According to SevenNet-0 (machine-learned potential), the magnesium scandium gallium selenide MgScGaSe₄ in P222, no. 16 has a formation energy of -1.07 eV/atom. According to r2SCAN+D3(BJ), the francium yttrium oxide FrYO₂ in P6₃/mmc, no. 194 has a formation energy of -2.86 eV/atom. According to DFT (LDA), intermetallic Ti₃Nb₂Ru₅ in P4/mmm, no. 123 (remark: doubtful: it includes the strain energy of another functional's geometry) has a formation energy of -0.54 eV/atom. According to r2SCAN+D3(BJ), a two-dimensional structure of 4H-GaSe (1L) has a formation energy of -0.63 eV/atom. At the DFT (LDA) level, the strontium zirconium nitride SrZrN₂ in Imma, no. 74 (remark: doubtful: it includes the strain energy of another functional's geometry) shows a formation energy of -1.73 eV/atom. At the DFT (r2SCAN) level, the palladium arsenide Pd₄As in P4̄2₁c, no. 114 shows a formation energy of -0.31 eV/atom. At the hybrid DFT (HSE06) level, intermetallic ScPdAuZn in F4̄3m, no. 216 (remark: doubtful: it includes the strain energy of another functional's geometry) shows a formation energy of -0.78 eV/atom. At the PET-OMat-S (machine-learned potential) level, intermetallic Ti₉Al₄Ga₂ in Cm, no. 8 shows a formation energy of -0.32 eV/atom. At the MACE-MPA-0 (machine-learned potential) level, intermetallic WPt₂Ni in I4/mmm, no. 139 shows a formation energy of -0.27 eV/atom. At the DFT (LDA) level, intermetallic ZrRuCoGa in F4̄3m, no. 216 (remark: doubtful: it includes the strain energy of another functional's geometry) shows a formation energy of -0.54 eV/atom. At the vdW-DF-cx level, the lanthanum aluminum germanide La₃Al₂Ge₄ in C2/m, no. 12 (remark: doubtful: it includes the strain energy of another functional's geometry) shows a formation energy of -0.70 eV/atom. According to HSE06+D3(BJ), a two-dimensional structure of copper titanium telluride Cu₂TiTe₃ in P2₁/m, no. 11 (1L) (remark: doubtful: it includes the strain energy of another functional's geometry) has a formation energy of -0.29 eV/atom. According to DFT (PBEsol), La3ZnN in R-3c has a formation energy of -0.70 eV/atom. At the r2SCAN+SOC level, Au6In5Bi in R32 shows a formation energy of -0.25 eV/atom. According to SCAN, the titanium molybdenum silicide Ti₅MoSi₄ in P4/m, no. 83 (remark: doubtful: it includes the strain energy of another functional's geometry) has a formation energy of -0.77 eV/atom. At the DFT (r2SCAN) level, AgCu₂PSe₄ in I4̄2m, no. 121 shows a formation energy of -0.20 eV/atom. At the r2SCAN+SOC level, C₈Nb₂Si₃W₃ in P3m1, no. 156 shows a formation energy of 0.20 eV/atom. According to DFT (LDA), the scandium iridium oxide Sc₂IrO₆ in P4₂/mnm, no. 136 (remark: doubtful: it includes the strain energy of another functional's geometry) has a formation energy of -2.56 eV/atom. At the PET-OMat-S (machine-learned potential) level, intermetallic AuAg₂In in I4̄m2, no. 119 shows a formation energy of -0.11 eV/atom. At the DFT (PBEsol) level, Hf3Cu4Ge2 in P-62m shows a formation energy of -0.48 eV/atom. At the DFT (r2SCAN) level, intermetallic Cu₅Pt₃Ni₆ in Cm, no. 8 (remark: doubtful) shows a formation energy of -0.01 eV/atom. At the MS-PBEl level, intermetallic SrInSn₄ in Immm, no. 71 (remark: doubtful: it includes the strain energy of another functional's geometry) shows a formation energy of -0.30 eV/atom. At the r2SCAN+SOC level, ordered Sr₀.₅Ca₀.₅PdP in Pmm2, no. 25 shows a formation energy of -1.11 eV/atom. At the hybrid DFT (HSE06) level, Co4Ni3 in P63/m (remark: doubtful: it includes the strain energy of another functional's geometry) shows a formation energy of -0.06 eV/atom.